First-principles data

| compound | symmetry | system | method | result |
|---|---|---|---|---|
| BaAlF5 | P21/c | H interstitial (H_i) | HSE | (+/−) transition level above the valence band 6.57 eV; (+/−) transition level below the conduction band 3.11 eV |
| CaNb2O4 | Pbcm | (110) face, top layer 2 Nb, then 4 O and Ca, from the bulk band edges | r²SCAN | EA 2.15 eV |
| 1T-SnSeS | - | Ni on the Sn site (Ni_Sn), growth conditions most conducive to defect formation | r2SCAN+rVV10 with HSE06 band edges | defect formation energy of the +2 charge state for EF at the valence band edge 0.43 eV; defect formation energy of the +1 charge state for EF at the valence band edge 0.83 eV; defect formation energy of the 0 charge state for EF at the valence band edge 0.80 eV; defect formation energy of the -1 charge state for EF at the valence band edge 2.06 eV |
| Sc6NbO12 | R-3 | (14-50) face, top layer O, then Sc6NbO10 | r²SCAN | scalar surface stress ½ Tr f (positive if tensile) 1.9 N/m |